Simulation summary

## orthorhombic PtNiSi2(100) surface (Pmn2_1), 5.2 Å film
r2SCAN results
surface formation energy: 1.7 J/m^2

## monoclinic ordered Ge0.5Si0.5O2(010) surface (P2_1/c), 6.6 Å film
r2SCAN results
surface formation energy: 1.2 J/m^2

## orthorhombic Au3In(100) surface (Pmmn), 9.6 Å film
PBE results
surface formation energy: 0.6 J/m^2

## tetragonal YPaO4(110) surface (I4_1/amd), 7.5 Å film
SevenNet-0 (machine-learned potential) results
surface formation energy: 1.1 J/m^2

## PdF2 (Pa-3), (001) surface, 10.5 Å film
PET-OMat-S (machine-learned potential) results
remark: doubtful: the cells may differ in a second way, such as a distortion that only some of them made, so their differences needn't come from the stated change
surface formation energy: -0.3 J/m^2

## orthorhombic CsI3(010) surface (Pnma), 6.8 Å film
PBEsol results
surface formation energy: 0.1 J/m^2

## monoclinic Ca2WN2(010) surface (C2/m), 5.2 Å film
PET-MAD-S 1.6 (machine-learned potential) results
surface formation energy: 0.9 J/m^2

## tetragonal Nb4CN2(100) surface (I-4m2), 8.8 Å film
PBE results
remark: doubtful: it includes the strain energy of another functional's geometry
surface formation energy: 1.7 J/m^2

## orthorhombic TiCoCu2(110) surface (Pmmm), 8.7 Å film
revPBE results
remark: doubtful: it includes the strain energy of another functional's geometry
surface formation energy: 1.7 J/m^2

## orthorhombic ordered W0.2Mo0.8(010) surface (Fmmm), 8.9 Å film
PBE results
remark: doubtful: it includes the strain energy of another functional's geometry
surface formation energy: 2.9 J/m^2

## B2 NiAl(110) surface, 16.4 Å film
WC results
remark: doubtful: it includes the strain energy of another functional's geometry
surface formation energy: 1.8 J/m^2

## rhombohedral TiAl4(11-20) surface (R-3m), 5.9 Å film
PET-OMAD-S (machine-learned potential) results
surface formation energy: 1.3 J/m^2

## fcc Cu(110) surface, 7.5 Å film
PBEsol results
surface formation energy: 1.9 J/m^2
observed: Cu (Fm-3m): mean surface energy 1.78 J/m²

## TiCd (P4/nmm), (100) surface, 10.0 Å film
PBE results
surface formation energy: 1.5 J/m^2

## tetragonal Ba2IrO4(001) surface (I4/mmm), 13.1 Å film
PET-OMAD-S (machine-learned potential) results
surface formation energy: 0.4 J/m^2

## B20 NiSi(001) surface, 9.0 Å film
PBEsol results
remark: doubtful: it includes the strain energy of another functional's geometry
surface formation energy: 1.2 J/m^2

## monoclinic NaSb(001) surface (P2_1/c), 5.5 Å film
PBEsol results
surface formation energy: 0.2 J/m^2

## hexagonal CoAg(11-20) surface (P-6m2), 9.3 Å film
PET-OMat-S (machine-learned potential) results
surface formation energy: 0.8 J/m^2

## rhombohedral Bi(11-20) surface, 11.5 Å film
optB88-vdW results
remark: doubtful: it includes the strain energy of another functional's geometry
surface formation energy: 0.5 J/m^2
observed: Bi (phase not stated): mean surface energy 0.521 J/m² (512 K, in vacuum or argon)

## γ′-TaCo3(111) surface, 8.4 Å film
PBE results
surface formation energy: 2.8 J/m^2

## rhombohedral ordered PbS0.5Se0.5(11-20) surface (R-3m), 6.5 Å film
PBEsol results
remark: doubtful: it includes the strain energy of another functional's geometry
surface formation energy: 0.7 J/m^2

## orthorhombic MnFeGaBi(100) surface (Pmn2_1), 6.2 Å film
MACE-MPA-0 (machine-learned potential) results
surface formation energy: 0.9 J/m^2

## tetragonal SnF2(101) surface, 8.6 Å film
LDA results
remark: doubtful: it includes the strain energy of another functional's geometry
surface formation energy: 0.2 J/m^2

## cubic GeO2(001) surface (Pa-3), 7.1 Å film
LDA results
remark: doubtful: it includes the strain energy of another functional's geometry
surface formation energy: 2.0 J/m^2

## rock-salt InN(001) surface, 14.0 Å film
PET-OMat-S (machine-learned potential) results
surface formation energy: 0.7 J/m^2

## trigonal GaAl2P3(11-20) surface (P3m1), 5.8 Å film
PBEsol results
surface formation energy: 1.0 J/m^2

## monoclinic Al2Se3(010) surface (Cc), 10.0 Å film
MACE-MPA-0 (machine-learned potential) results
surface formation energy: 0.4 J/m^2

## FeB-type TiSi(010) surface (Pnma), 9.1 Å film
PET-OMat-S (machine-learned potential) results
surface formation energy: 1.9 J/m^2

## zinc-blende CdSe (F-43m), (110) surface, 12.9 Å film
BLYP+D3(BJ) results
surface formation energy: 0.6 J/m^2

## HfTiO4 (P-421m), (100) surface, 9.5 Å film
PBE results
surface formation energy: 0.8 J/m^2

## antifluorite Mg2Sn(111) surface, 3.9 Å film
PBE+D3(BJ) results
surface formation energy: 0.7 J/m^2

## K2S (Fm-3m), (111) surface, 16.6 Å film
PBEsol results
remark: doubtful: it includes the strain energy of another functional's geometry
surface formation energy: 0.2 J/m^2